Computed values

Q: What does r²SCAN give for the (001) Ba₂Ir₂InSn₃ surface [Cm, monoclinic] (top layer Sn, then BaIr and In)?
A: The vacuum work function is 3.8 eV.

Task: estimate the r²SCAN result for the (0001) TiPtAl surface [P6₃/mmc, hexagonal] (top layer PtAl, then Ti).
Answer: vacuum work function 4.6 eV

Task: estimate the r²SCAN result for the (10-11) surface of Y4RhZn2Al [R-3m] (ending in half a plane of Al over Y).
Answer: vacuum work function 3.4 eV

Task: estimate the r²SCAN result for the (110) Nb₂O₂F₃ surface [C2/c, monoclinic] (top layer F, then F, Nb and O).
Answer: vacuum work function 4.5 eV

Task: estimate the r²SCAN result for the (010) surface of FeSiB [C2/m] (ending in FeSiB over FeSiB).
Answer: vacuum work function 4.8 eV

Q: What does r²SCAN give for the (103) surface of Ba2Cu3O4Cl2 [I4/mmm] (ending in Cu over O2Cl)?
A: The vacuum work function is 3.5 eV.

Q: What does r²SCAN give for the (001) CaPtGa surface [Pnma, orthorhombic] (top layer Ca, then Pt)?
A: The vacuum work function is 2.7 eV.

Task: estimate the r²SCAN result for the (0001) surface of Zr5Sn3N [P63/mcm] (ending in Zr3Sn3 over Zr2N).
Answer: vacuum work function 4.2 eV